Simulation summary

r2SCAN+rVV10 gives a 6-atom Mo cluster on bare Si(100), with buckled dimers (p(2×2)) (lowest form found, unreacted with the surface) (remark: this method missed its lab check; an atom lies within the surface; may include a change of the surface itself; rests on an intact structure that is metastable against reacting with the surface) a ΔE for detaching one adatom to infinite separation on the surface of 0.91 eV.